Computed values

According to r²SCAN+rVV10, amorphous SiPOx (Si:P = 86:14) (remark: a learned potential made the glass; the cells have voids; this method failed its lab check; its conductivities tend to be low) has a k_AF (T = 600 K) of 1.04 W/m-K.

According to r²SCAN+rVV10, Si0.495C0.505:H glass (7 at.% H, 2.418 g/cm3) (remark: a learned potential made the glass; the glass is under strong stress; this method failed its lab check; its conductivities tend to be low) has a k_AF (T = 600 K) of 1.31 W/m-K.

At the r²SCAN+rVV10 level, amorphous Ag–Si–S (20 at.% Ag, 23 at.% Si and 57 at.% S) (remark: a learned potential made the glass; this method failed its lab check; its conductivities tend to be low) shows a k_AF (T = 600 K) of 0.269 W/m-K.

At the r²SCAN+rVV10 level, amorphous SiCNH (atomic ratio Si:C:N:H = 53:10:11:26, density 2.254 g/cm³) (remark: a learned potential made the glass; the alloy has partly unmixed; this method failed its lab check; its conductivities tend to be low) shows a k_AF (T = 600 K) of 0.738 W/m-K.

At the r²SCAN+rVV10 level, amorphous lanthanum scandium oxide (Sc/(La+Sc) = 0.24) (remark: a learned potential made the glass; this method failed its lab check; its conductivities tend to be low) shows a k_AF (T = 100 K) of 0.444 W/m-K, a k_AF (T = 150 K) of 0.590 W/m-K, a k_AF (T = 200 K) of 0.684 W/m-K, a k_AF (T = 250 K) of 0.744 W/m-K, a k_AF (T = 400 K) of 0.831 W/m-K and a k_AF (T = 500 K) of 0.855 W/m-K.

According to r²SCAN+rVV10, amorphous Zr₀.₅₁Al₀.₃₇La₀.₁₂Ox (remark: a learned potential made the glass; this method failed its lab check; its conductivities tend to be low) has a k_AF (T = 600 K) of 1.16 W/m-K.

According to r²SCAN+rVV10, amorphous TiHfOx (Ti:Hf = 73:27) (remark: a learned potential made the glass; this method failed its lab check; its conductivities tend to be low) has a k_AF (T = 600 K) of 1.22 W/m-K.

At the r²SCAN+rVV10 level, amorphous SiAlOx (Si:Al = 77:23) (remark: a learned potential made the glass; the cells have voids; this method failed its lab check; its conductivities tend to be low) shows a k_AF (T = 100 K) of 0.458 W/m-K, a k_AF (T = 150 K) of 0.643 W/m-K, a k_AF (T = 200 K) of 0.773 W/m-K, a k_AF (T = 250 K) of 0.868 W/m-K, a k_AF (T = 400 K) of 1.04 W/m-K and a k_AF (T = 500 K) of 1.10 W/m-K.

At the r²SCAN+rVV10 level, amorphous B–C (52 at.% B and 48 at.% C, density 2.981 g/cm³) (remark: a learned potential made the glass; the glass is under strong stress; this method failed its lab check; its conductivities tend to be low) shows a k_AF (T = 100 K) of 0.476 W/m-K, a k_AF (T = 150 K) of 0.924 W/m-K, a k_AF (T = 200 K) of 1.37 W/m-K, a k_AF (T = 250 K) of 1.75 W/m-K, a k_AF (T = 400 K) of 2.53 W/m-K and a k_AF (T = 500 K) of 2.82 W/m-K.

According to r²SCAN+rVV10, amorphous Zr₀.₅Bi₀.₃₇Ti₀.₁₃Ox (remark: a learned potential made the glass; this method failed its lab check; its conductivities tend to be low) has a k_AF (T = 100 K) of 0.362 W/m-K, a k_AF (T = 150 K) of 0.506 W/m-K, a k_AF (T = 200 K) of 0.611 W/m-K, a k_AF (T = 250 K) of 0.685 W/m-K, a k_AF (T = 400 K) of 0.799 W/m-K and a k_AF (T = 500 K) of 0.834 W/m-K.

At the r²SCAN+rVV10 level, amorphous Al-Mg-O-N (cation ratio Al:Mg = 53:47, N/(N+O) = 0.09) (remark: a learned potential made the glass; this method failed its lab check; its conductivities tend to be low) shows a k_AF (T = 600 K) of 1.75 W/m-K.

According to r²SCAN+rVV10, amorphous Ga₀.₃₉Ta₀.₃₃Hf₀.₂₈Ox (remark: a learned potential made the glass; this method failed its lab check; its conductivities tend to be low) has a k_AF (T = 100 K) of 0.384 W/m-K, a k_AF (T = 150 K) of 0.515 W/m-K, a k_AF (T = 200 K) of 0.612 W/m-K, a k_AF (T = 250 K) of 0.683 W/m-K, a k_AF (T = 400 K) of 0.803 W/m-K and a k_AF (T = 500 K) of 0.843 W/m-K.

At the r²SCAN+rVV10 level, amorphous Si₀.₅B₀.₃K₀.₂Ox (remark: a learned potential made the glass; this method failed its lab check; its conductivities tend to be low) shows a k_AF (T = 600 K) of 0.766 W/m-K.

According to r²SCAN+rVV10, amorphous Sn₀.₆₄Ga₀.₂₇Mg₀.₀₉Ox (remark: a learned potential made the glass; this method failed its lab check; its conductivities tend to be low) has a k_AF (T = 100 K) of 0.437 W/m-K, a k_AF (T = 150 K) of 0.590 W/m-K, a k_AF (T = 200 K) of 0.697 W/m-K, a k_AF (T = 250 K) of 0.772 W/m-K, a k_AF (T = 400 K) of 0.891 W/m-K and a k_AF (T = 500 K) of 0.927 W/m-K.

According to r²SCAN+rVV10, amorphous Ag–Sb–Se (7 at.% Ag, 25 at.% Sb and 68 at.% Se) (remark: a learned potential made the glass; this method failed its lab check; its conductivities tend to be low) has a k_AF (T = 600 K) of 0.172 W/m-K.

According to r²SCAN+rVV10, amorphous Ag–As–S (17 at.% Ag, 33 at.% As and 50 at.% S) (remark: a learned potential made the glass; this method failed its lab check; its conductivities tend to be low) has a k_AF (T = 100 K) of 0.179 W/m-K, a k_AF (T = 150 K) of 0.195 W/m-K, a k_AF (T = 200 K) of 0.203 W/m-K, a k_AF (T = 250 K) of 0.207 W/m-K, a k_AF (T = 400 K) of 0.213 W/m-K and a k_AF (T = 500 K) of 0.214 W/m-K.

At the r²SCAN+rVV10 level, amorphous Si-Zr-O-N (cation ratio Si:Zr = 94:6, N/(N+O) = 0.93) (remark: a learned potential made the glass; this method failed its lab check; its conductivities tend to be low) shows a k_AF (T = 100 K) of 0.467 W/m-K, a k_AF (T = 150 K) of 0.776 W/m-K, a k_AF (T = 200 K) of 1.02 W/m-K, a k_AF (T = 250 K) of 1.21 W/m-K, a k_AF (T = 400 K) of 1.54 W/m-K and a k_AF (T = 500 K) of 1.66 W/m-K.

According to r²SCAN+rVV10, amorphous Ga–Ge–Se (5 at.% Ga, 23 at.% Ge and 72 at.% Se) (remark: a learned potential made the glass; this method failed its lab check; its conductivities tend to be low) has a k_AF (T = 100 K) of 0.127 W/m-K, a k_AF (T = 150 K) of 0.136 W/m-K, a k_AF (T = 200 K) of 0.140 W/m-K, a k_AF (T = 250 K) of 0.142 W/m-K, a k_AF (T = 400 K) of 0.145 W/m-K and a k_AF (T = 500 K) of 0.145 W/m-K.

According to r²SCAN+rVV10, amorphous Sb25Ge10Se55Te10 (remark: a learned potential made the glass; this method failed its lab check; its conductivities tend to be low) has a k_AF (T = 600 K) of 0.148 W/m-K.

According to r²SCAN+rVV10, amorphous Si84Ba16 oxide (remark: a learned potential made the glass; this method failed its lab check; its conductivities tend to be low) has a k_AF (T = 100 K) of 0.378 W/m-K, a k_AF (T = 150 K) of 0.513 W/m-K, a k_AF (T = 200 K) of 0.609 W/m-K, a k_AF (T = 250 K) of 0.679 W/m-K, a k_AF (T = 400 K) of 0.807 W/m-K and a k_AF (T = 500 K) of 0.854 W/m-K.

At the r²SCAN+rVV10 level, amorphous Sn63Zn26In11 oxide (remark: a learned potential made the glass; this method failed its lab check; its conductivities tend to be low) shows a k_AF (T = 100 K) of 0.453 W/m-K, a k_AF (T = 150 K) of 0.598 W/m-K, a k_AF (T = 200 K) of 0.697 W/m-K, a k_AF (T = 250 K) of 0.766 W/m-K, a k_AF (T = 400 K) of 0.874 W/m-K and a k_AF (T = 500 K) of 0.907 W/m-K.

According to r²SCAN+rVV10, amorphous Ga₀.₅₃Zn₀.₃₃W₀.₁₄Ox (remark: a learned potential made the glass; this method failed its lab check; its conductivities tend to be low) has a k_AF (T = 100 K) of 0.421 W/m-K, a k_AF (T = 150 K) of 0.544 W/m-K, a k_AF (T = 200 K) of 0.623 W/m-K, a k_AF (T = 250 K) of 0.677 W/m-K, a k_AF (T = 400 K) of 0.763 W/m-K and a k_AF (T = 500 K) of 0.790 W/m-K.

At the r²SCAN+rVV10 level, amorphous As–Te–Se–S (15 at.% As, 33 at.% Te, 26 at.% Se and 26 at.% S) (remark: a learned potential made the glass; this method failed its lab check; its conductivities tend to be low) shows a k_AF (T = 100 K) of 0.129 W/m-K, a k_AF (T = 150 K) of 0.134 W/m-K, a k_AF (T = 200 K) of 0.136 W/m-K, a k_AF (T = 250 K) of 0.137 W/m-K, a k_AF (T = 400 K) of 0.139 W/m-K and a k_AF (T = 500 K) of 0.139 W/m-K.

At the r²SCAN+rVV10 level, amorphous indium tungsten oxide (In₀.₉W₀.₁O₁.₆₅) (remark: a learned potential made the glass; this method failed its lab check; its conductivities tend to be low) shows a k_AF (T = 100 K) of 0.424 W/m-K, a k_AF (T = 150 K) of 0.554 W/m-K, a k_AF (T = 200 K) of 0.643 W/m-K, a k_AF (T = 250 K) of 0.703 W/m-K, a k_AF (T = 400 K) of 0.795 W/m-K and a k_AF (T = 500 K) of 0.821 W/m-K.